[r2SCAN + T-matrix and Boltzmann transport] c-boron nitride, tungsten at an interstitial site, neutral, 1e20 defects/cm³ (remark: this method missed its lab check): suppression of the phonon thermal conductivity at 300 K = 82 %, defect-induced thermal resistivity at 300 K = 5.6 m K/kW
[r2SCAN + T-matrix and Boltzmann transport] beta-silicon nitride, iron at an interstitial site, neutral, 2 unpaired electrons, 1e20 defects/cm³, averaged over directions (remark: this method missed its lab check; leaves out scattering by the defect's spin or reorientation; may not be converged in the phonon mesh; this method makes the pure crystal's conductivity far too high; a defect's relative effect may be much too large; rough, as an atom is too loosely held to be harmonic): suppression of the phonon thermal conductivity at 300 K = 40 %